Simulation summary

With GGA-PBEsol, we obtain for AuScS2 (P3m1) a conduction-band effective mass of 0.79 m_0. Calculations on BiSbTe3 (P2/m) with r²SCAN+D4 yield a conduction-band effective mass of 0.12 m_0. Calculations on InGa5PSb5 (Pmm2) with r²SCAN (remark: doubtful: the gap is so narrow that the bands may be inverted) yield a conduction-band effective mass of 0.03 m_0. With WC, we obtain for GaSnTlF6 (P3) a conduction-band effective mass of 0.73 m_0. Calculations on Al4N3P (P-43m) with AK13 yield a conduction-band effective mass of 0.22 m_0. Calculations on Cs2Al2SeS3 (Pm) with GGA-PBEsol yield a conduction-band effective mass of 0.36 m_0. Calculations on CaSiP2O8 (C2/m) with r²SCAN+D3(BJ)-ATM yield a conduction-band effective mass of 0.53 m_0. Calculations on Ga4BAs5 (I-4) with GGA-PBEsol yield a conduction-band effective mass of 0.06 m_0. Calculations on Mg3BeSeS3 (Cm) with PBEsol+D3(BJ) yield a conduction-band effective mass of 0.25 m_0. Calculations on Ba2SH2 (P-3m1) with AM05 yield a conduction-band effective mass of 0.70 m_0. Calculations on Al3AgP2Te2 (P-4m2) with GGA-PBEsol yield a conduction-band effective mass of 0.40 m_0. With LDA, we obtain for GaY4N5 (Immm) a conduction-band effective mass of 0.25 m_0. Calculations on Rb3CsSb2F10 (Amm2) with GGA-PBEsol yield a conduction-band effective mass of 1.16 m_0. With GGA-PBEsol, we obtain for SnTi2PbSrO8 (Cm) (remark: doubtful) a conduction-band effective mass of 3.98 m_0. Calculations on K2NaAsBr2Cl4 (I4/mmm) with HSE yield a conduction-band effective mass of 0.51 m_0. Calculations on HgMgSrN2 (I4mm) with HSE yield a conduction-band effective mass of 0.57 m_0.